PBE0-D3(BJ)//ωB97X-D3(BJ) run on gas-phase ion-pair formation e⁻ + AsMe2(SMe) → AsMe2⁺ + SMe⁻ + e⁻ (remark: not checked against measurements) finished: thermochemical threshold energy at 0 K = 8.76 eV
r2SCAN-D4//ωB97X-D3(BJ) run on gas-phase dissociative electron attachment e⁻ + Si(nPr)(OMe)2 → Si(nPr)(OMe)⁻ + OCH3 (remark: not checked against measurements) finished: thermochemical threshold energy at 0 K = 3.05 eV
PBE0-D3(BJ)//ωB97X-D3(BJ) run on the gas-phase dissociative ionization e⁻ + GaMe2(SiMe3) → GaMe(SiMe3) + CH3⁺ + 2 e⁻ (remark: not checked against measurements) finished: thermochemical threshold energy at 0 K = 13.00 eV
r2SCAN-D4//ωB97X-D3(BJ) run on gas-phase dissociative electron attachment e⁻ + SnMe3(OPh) → SnMe2(OPh)⁻ + CH3 (remark: not checked against measurements) finished: thermochemical threshold energy at 0 K = 0.32 eV
r2SCAN-D4//ωB97X-D3(BJ) run on gas-phase electron–RuF3Cl collision process yielding the RuF2Cl⁺ fragment ion, a neutral F atom and 2 free electrons (remark: not checked against measurements; a ground state's spin is unsure) finished: thermochemical threshold energy at 0 K = 13.53 eV
CCSD(T)//ωB97X-D3(BJ) run on gas-phase dissociative ionization e⁻ + InMe(AsH3) → In(AsH3) + CH3⁺ + 2 e⁻ (remark: not checked against measurements) finished: thermochemical threshold energy at 0 K = 12.13 eV
ωB97M-V//ωB97X-D3(BJ) run on gas-phase dissociative ionization e⁻ + Al(nPr)Cl → AlCl⁺ + nPr + 2 e⁻ (remark: not checked against measurements) finished: thermochemical threshold energy at 0 K = 10.43 eV
r2SCAN-D4//ωB97X-D3(BJ) run on gas-phase ion-pair dissociation e⁻ + ZrHF3 → ZrHF2⁺ + F⁻ + e⁻ (remark: not checked against measurements) finished: thermochemical threshold energy at 0 K = 11.22 eV
r2SCAN-D4//ωB97X-D3(BJ) run on NH2⁻ formation from SiCl3(NH2) by gas-phase DEA with loss of neutral SiCl3 (remark: not checked against measurements) finished: thermochemical threshold energy at 0 K = 3.83 eV
r2SCAN-D4//ωB97X-D3(BJ) run on dissociative attachment process e + PtBr2(CO) → Br⁻ + PtBr(CO) in the gas phase (remark: not checked against measurements) finished: thermochemical threshold energy at 0 K = -0.86 eV
r2SCAN-D4//ωB97X-D3(BJ) run on the gas-phase dissociative ionization e⁻ + IrH(CO)3 → IrH(CO)2 + CO⁺ + 2 e⁻ (remark: not checked against measurements) finished: thermochemical threshold energy at 0 K = 15.99 eV
CCSD(T)//ωB97X-D3(BJ) run on gas-phase ion-pair formation e⁻ + Ta(OMe)2 → Ta(OMe)⁺ + OCH3⁻ + e⁻ (remark: not checked against measurements; a ground state's spin is unsure) finished: thermochemical threshold energy at 0 K = 10.57 eV
r2SCAN-D4//ωB97X-D3(BJ) run on gas-phase dissociative electron attachment e⁻ + CoMe2 → CoMe⁻ + CH3 (remark: not checked against measurements; a ground state's spin is unsure) finished: thermochemical threshold energy at 0 K = 1.23 eV
ωB97M-V//ωB97X-D3(BJ) run on the gas-phase ion-pair formation e⁻ + 1,4-C6H4F2 → C6H4F⁺ (SMILES Fc1cc[c]cc1) + F⁻ + e⁻, parent molecule: 1,4-difluorobenzene (remark: not checked against measurements) finished: thermochemical threshold energy at 0 K = 10.59 eV
r2SCAN-D4//ωB97X-D3(BJ) run on the gas-phase ion-pair formation e⁻ + Ga(tBu)2 → Ga(tBu)⁺ + tBu⁻ + e⁻ (remark: not checked against measurements) finished: thermochemical threshold energy at 0 K = 7.83 eV
r2SCAN-D4//ωB97X-D3(BJ) run on dissociative attachment process e + IrOF4 → O⁻ + IrF4 in the gas phase (remark: not checked against measurements) finished: thermochemical threshold energy at 0 K = 1.55 eV
PBE0-D3(BJ)//ωB97X-D3(BJ) run on gas-phase dissociative electron attachment e⁻ + SH(NMe2) → SH⁻ + NMe2 (remark: not checked against measurements) finished: thermochemical threshold energy at 0 K = 0.24 eV
ωB97M-V//ωB97X-D3(BJ) run on gas-phase dissociative electron attachment e⁻ + SiH3(Me-amd) → SiH2(Me-amd) + H⁻, Me-amd: N,N'-dimethylacetamidinato (remark: not checked against measurements) finished: thermochemical threshold energy at 0 K = 3.15 eV
ωB97M-V//ωB97X-D3(BJ) run on OH⁻ formation from Os(OH)4 by gas-phase DEA with loss of neutral Os(OH)3 (remark: not checked against measurements; a ground state's spin is unsure) finished: thermochemical threshold energy at 0 K = 1.38 eV
PBE0-D3(BJ)//ωB97X-D3(BJ) run on gas-phase ion-pair dissociation e⁻ + MgF2 → MgF⁺ + F⁻ + e⁻ (remark: not checked against measurements) finished: thermochemical threshold energy at 0 K = 10.48 eV
r2SCAN-D4//ωB97X-D3(BJ) run on the gas-phase dissociative electron attachment e⁻ + VO(OH)2 → VO(OH) + OH⁻ (remark: not checked against measurements) finished: thermochemical threshold energy at 0 K = 3.49 eV
B2GP-PLYP-D3(BJ)//ωB97X-D3(BJ) run on the gas-phase dissociative electron attachment e⁻ + FeO(OH) → FeO⁻ + OH (remark: not checked against measurements; a ground state's spin is unsure) finished: thermochemical threshold energy at 0 K = 2.53 eV
r2SCAN-D4//ωB97X-D3(BJ) run on gas-phase dissociative ionization e⁻ + GaMe2(OAc) → GaMe(OAc) + CH3⁺ + 2 e⁻ (remark: not checked against measurements) finished: thermochemical threshold energy at 0 K = 13.22 eV
r2SCAN-D4//ωB97X-D3(BJ) run on gas-phase dissociative ionization e⁻ + SnMe3Et → SnMe2Et⁺ + CH3 + 2 e⁻ (remark: not checked against measurements) finished: thermochemical threshold energy at 0 K = 9.01 eV
PBE0-D3(BJ)//ωB97X-D3(BJ) run on the gas-phase dissociative electron attachment e⁻ + GeH4 → GeH3⁻ + H (remark: not checked against measurements) finished: thermochemical threshold energy at 0 K = 1.88 eV
CCSD(T)//ωB97X-D3(BJ) run on gas-phase dissociative ionization e⁻ + 1-C6H12 → nPr⁺ (rearranged) + allyl + 2 e⁻, parent molecule: 1-hexene, allyl: allyl radical finished: thermochemical threshold energy at 0 K = 10.45 eV
ωB97M-V//ωB97X-D3(BJ) run on neutral Cl-loss channel leading to rearranged SiCl(AsH3)⁻ in gas-phase DEA to SiCl2(AsH3) (remark: not checked against measurements) finished: thermochemical threshold energy at 0 K = 1.08 eV
PBE0-D3(BJ)//ωB97X-D3(BJ) run on gas-phase dissociative ionization e⁻ + MoCp2Me2 → MoCp2Me + CH3⁺ + 2 e⁻ (remark: not checked against measurements) finished: thermochemical threshold energy at 0 K = 11.78 eV
CCSD(T)//ωB97X-D3(BJ) run on gas-phase electron–SBr2 collision process yielding the SBr⁺ fragment ion, a neutral Br atom and 2 free electrons (remark: not checked against measurements) finished: thermochemical threshold energy at 0 K = 11.39 eV
ωB97M-V//ωB97X-D3(BJ) run on gas-phase dissociative electron attachment e⁻ + InMe2(OiPr) → InMe(OiPr)⁻ + CH3 (remark: not checked against measurements) finished: thermochemical threshold energy at 0 K = 0.89 eV
ωB97M-V//ωB97X-D3(BJ) run on gas-phase EI fragmentation pathway FeH(CO) + e⁻ → [FeH]⁺ + CO + 2e⁻ (remark: not checked against measurements) finished: thermochemical threshold energy at 0 K = 8.74 eV
ωB97M-V//ωB97X-D3(BJ) run on the gas-phase dissociative ionization e⁻ + Si(OMe)3(OAc) → Si(OMe)3⁺ + OAc + 2 e⁻ (remark: not checked against measurements) finished: thermochemical threshold energy at 0 K = 11.50 eV